- Fe₃Pt₄Ni₂ (100) surface (C2/m), d_slab = 11.8 Å: HSE06 (remark: doubtful: the result may have an error that comes from the set-up or the analysis) maximum spin magnetic moment on a single atom 3.653 μ_B
- H₂CuSeO₅ (P1̄): r2SCAN maximum spin magnetic moment on a single atom 0.732 μ_B
- NaCuF3 (Pnma), (001) surface, 5.4 Å film: HSE06 maximum spin magnetic moment on a single atom 0.823 μ_B
- CoP₂O₇ (C2): BEEF-vdW (remark: doubtful: the moment doesn't fit the electron count, so bands are partly filled on this k-mesh) maximum spin magnetic moment on a single atom 3.074 μ_B
- scheelite-type SrMoO₄ (I4₁/a), substitutional titanium impurity at the strontium site (Ti_Sr), 1-in-8 replacement: PBEsol (remark: doubtful: differences from other cells or methods may come from unequal k-meshes, smearings or other settings) maximum spin magnetic moment on a single atom 0.907 μ_B
- Cs₂UBr₆ (111) surface (Fm3̄m), d_slab = 6.4 Å: r2SCAN (remark: doubtful: the run may have ended in a false, metastable or unconverged electronic or spin state) maximum spin magnetic moment on a single atom 0.041 μ_B
- BaOsF₆ (112̄0) surface (R3̄), d_slab = 11.2 Å: HISS maximum spin magnetic moment on a single atom 1.267 μ_B
- Ni3Se4O10Cl2 (C2/m): r2SCAN+rVV10 (remark: not the ground state) maximum spin magnetic moment on a single atom 1.672 μ_B
- BaFeTeO₆ (P312): r2SCAN+rVV10 maximum spin magnetic moment on a single atom 3.408 μ_B
- MoOCl₃ (C2): r2SCAN+rVV10 maximum spin magnetic moment on a single atom 0.466 μ_B
- CoSb₂F₁₂ (P1̄), freestanding sheet, layer count 2: rVV10 maximum spin magnetic moment on a single atom 2.646 μ_B
- CoMnO₃ (R3̄): r2SCAN maximum spin magnetic moment on a single atom 2.591 μ_B
- ilmenite NiTiO₃ (R3̄): r2SCAN maximum spin magnetic moment on a single atom 1.643 μ_B [measured: ordered moment 2.3 μB (for Ni, neutron diffraction)]
- LiNbO3-type ZnTiO₃ (R3c), substitutional rhenium impurity at the zinc site (Re_Zn), 1-in-8 replacement: r2SCAN (remark: doubtful: two programs disagree under PBEsol) maximum spin magnetic moment on a single atom 1.172 μ_B
- InCrS₃ (Cmc2₁), freestanding sheet, number of layers: 1: LDA maximum spin magnetic moment on a single atom 3.243 μ_B
- GdNbO4 (I41/a): HISS maximum spin magnetic moment on a single atom 6.944 μ_B
- Hf₂Co₄Ga₃ (001) surface (C2/m), d_slab = 7.8 Å: r2SCAN (remark: doubtful) maximum spin magnetic moment on a single atom 1.270 μ_B
- Bi₂O₂Se (I4/mmm), substitutional silicon impurity at the selenium site (Si_Se), 1-in-5 replacement: r2SCAN (remark: doubtful: two programs disagree under PBEsol) maximum spin magnetic moment on a single atom 0.936 μ_B
- cubic BaSi₂, substitutional chromium impurity at the silicon site (Cr_Si), 1-in-16 replacement: TM maximum spin magnetic moment on a single atom 3.665 μ_B
- dittmarite-type KH₂MnPO₅: r2SCAN+SOC (remark: not the ground state) maximum spin magnetic moment on a single atom 4.572 μ_B, maximum on-site orbital magnetic moment (absolute value) 0.000 μ_B
- CsMnBr₃ (101̄0) surface (P6₃/mmc), d_slab = 13.1 Å: r2SCAN (remark: not the ground state) maximum spin magnetic moment on a single atom 4.592 μ_B
- CdCl2-type CoCl2 (R-3m), sheet, 2 layers: LDA maximum spin magnetic moment on a single atom 2.380 μ_B
- Na₄MoN₂O₂ (P1̄), substitutional chlorine impurity at the oxygen site (Cl_O) (4-fold site), 1-in-8 replacement: PBEsol (remark: doubtful: differences from other cells or methods may come from unequal k-meshes, smearings or other settings) maximum spin magnetic moment on a single atom 0.278 μ_B
- VPt₃S₂Se₆ (Pm), freestanding sheet, layer count 2: HSE06+D3(BJ) maximum spin magnetic moment on a single atom 1.347 μ_B
- Ti₅Pt₄NiGe₅ (Cm), neutral titanium vacancy (V_Ti) (site 1 of 5), cell size N_atoms = 45: r2SCAN+rVV10 maximum spin magnetic moment on a single atom 0.312 μ_B
- RbCaBrI₂ (P2₁/m), substitutional sulfur impurity at the bromine site (S_Br), 1-in-6 replacement: HSE06 (remark: doubtful: the result may have an error that comes from the set-up or the analysis) maximum spin magnetic moment on a single atom 0.738 μ_B
- Cs₂P₂MnSe₆ (P2₁/c): PBEsol maximum spin magnetic moment on a single atom 4.338 μ_B
- MnC2O6 (R-3), sheet, 1 layer: HISS maximum spin magnetic moment on a single atom 2.845 μ_B
- MnAgAl2 (P4/mmm), (110) surface, 5.9 Å film: PBEsol maximum spin magnetic moment on a single atom 2.922 μ_B
- Ba₂PrSbO₆ (101̄0) surface (R3̄), d_slab = 3.5 Å: r2SCAN (remark: doubtful: the result may have an error that comes from the set-up or the analysis) maximum spin magnetic moment on a single atom 1.786 μ_B
- Cs₂MgMnCl₆ (I4/mmm): AM05 maximum spin magnetic moment on a single atom 4.602 μ_B
- Cu₂AlFeS₄ (I4̄): HSE06 maximum spin magnetic moment on a single atom 3.847 μ_B